Simulation summary

crystal & case & theory & remark & zero-point correction to the forward barrier (with hydrogen) [eV] & zero-point correction to the forward barrier (with deuterium) [eV] & zero-point correction to the reverse barrier (with hydrogen) [eV] & zero-point correction to the reverse barrier (with deuterium) [eV] & zero-point correction to the reaction energy (with hydrogen) [eV] & zero-point correction to the reaction energy (with deuterium) [eV] \\
\hline
N DB (backed by 2 Si) near the Si(001)/nitrided SiO$_2$ interface & 1.9 Å into the amorphous SiO2 from interface 2, total charge 0, reaction: N-H → bare N + H in a nearby bond & r2SCAN & one path at one site in one model; only H's modes are counted; not checked against measurements & -0.185 & -0.131 & -0.099 & -0.070 & -0.086 & -0.061 \\